Simulation summary

Within r2SCAN+U, Zn3Fe2O7 (space group Cmc21) is found to have a maximum spin moment within an atomic sphere of 3.34 μ_B and an altermagnetic stabilisation energy, min E_other − min E_AM of -17 meV per magnetic atom.
Within r2SCAN meta-GGA, the lanthanum iron carbide LaFeC2 (space group Amm2, orthorhombic) is found to have a maximum spin moment within an atomic sphere of 1.98 μ_B.
Within r2SCAN+U, the barium bismuth copper oxide Ba2BiCu3O6 (space group P4/mmm, tetragonal) is found to have a maximum spin moment within an atomic sphere of 0.60 μ_B.
Within r2SCAN meta-GGA, intermetallic MnFe3Ir12 (space group P4/mmm, tetragonal) is found to have a maximum spin moment within an atomic sphere of 3.38 μ_B.
the lanthanum cobalt iridium arsenide La2CoIr3As4 (space group P-4m2, tetragonal) was studied in r2SCAN meta-GGA, where its maximum spin moment within an atomic sphere equals 1.53 μ_B.
CrGdTeO6 (space group P-31c, trigonal) was studied in r2SCAN+U, where its maximum spin moment within an atomic sphere equals 6.88 μ_B and its altermagnetic stabilisation energy, min E_other − min E_AM equals -2.8 meV per magnetic atom.
Within r2SCAN+rVV10, the rubidium cerium thorium telluride Rb3Ce2ThTe6 (space group C2/m, monoclinic) is found to have a maximum spin moment within an atomic sphere of 1.20 μ_B.
Within r2SCAN meta-GGA, intermetallic TaV2Ga (space group P4/mmm, tetragonal) is found to have a maximum spin moment within an atomic sphere of 1.59 μ_B.
intermetallic VGa (space group P4/mmm, tetragonal) was studied in r2SCAN meta-GGA, where its maximum spin moment within an atomic sphere equals 1.75 μ_B.
intermetallic MoMnPt14 (space group P4/mmm, tetragonal) was studied in r2SCAN meta-GGA, where its maximum spin moment within an atomic sphere equals 4.08 μ_B.
Within r2SCAN+U, MoKP2O7 (space group P2_1/c, monoclinic) is found to have a maximum spin moment within an atomic sphere of 1.74 μ_B and an altermagnetic stabilisation energy, min E_other − min E_AM of -0.7 meV per magnetic atom.
Within r2SCAN+rVV10, the potassium sodium uranium telluride K2NaUTe4 (space group P2/m, monoclinic) is found to have a maximum spin moment within an atomic sphere of 1.72 μ_B.